thermal ALD of Ru on the Ru(0001) surface from bis(cyclopentadienyl)ruthenium and HCOOH, doses: 10 Pa for 2 s then 100 Pa for 10 s, with 5 s purges by a mean-field microkinetic model on optB88-vdW//rev-vdW-DF2 (worse than guessing on published processes) (remark: this model missed its lab check; the model has no sink for the precursor's carbon, so any that stays limits growth; no growth of Ru, with solid C favoured; that may be false, as this functional puts deposition too far uphill) → net number of Ru atoms deposited per unit area per cycle at 100 °C 0.00 atoms/nm², net number of Ru atoms deposited per unit area per cycle at 200 °C 0.00 atoms/nm², net number of Ru atoms deposited per unit area per cycle at 300 °C 0.00 atoms/nm²
RuSi thermal ALD (RuF5/purge/Si3H8/purge) on RuSi(110) (CsCl-type, Ru/Si-terminated), doses: 10 Pa for 2 s then 100 Pa for 10 s, with 5 s purges by a mean-field microkinetic model on optB88-vdW//rev-vdW-DF2 (worse than guessing on published processes) (remark: this model missed its lab check; saturation is unsure, as dense layers rebuild the surface; self-limited growth, off the film's composition; the amount may depend on the film's assumed reach; the outcome rests on a by-product's vapour pressure, which is very unsure) → net number of Ru atoms deposited per unit area per cycle at 200 °C 19 atoms/nm², net number of Si atoms deposited per unit area per cycle at 200 °C 28 atoms/nm²